DFT results

Q: What does r2SCAN meta-GGA give for the point defect P_Bi in Aurivillius-phase strontium bismuth tantalate in Cmc21?
A: The Bader charge of the P atom (defect charge +2) is 3.88 e and the Bader charge of the P atom (defect charge 0) is 3.88 e.

Task: estimate the r²SCAN+rVV10 result for a neutral P atom on N's site in clean GaN(000-1)-2×2 with Ga adatoms (1.05 nm² cell).
Answer: Bader charge of the P atom (in the top atomic layer (a site that bears an adatom)) -1.02 e, Bader charge of the P atom (in the top atomic layer (a threefold site)) -0.90 e, Bader charge of the P atom (in the third atomic layer) -1.09 e and Bader charge of the P atom (in the fifth atomic layer) -1.10 e